Calculations on Ti6In2O [Fm-3m] with PBEsol0 (remark: doubtful) yield a calculated minimum direct band gap of 1.097 eV.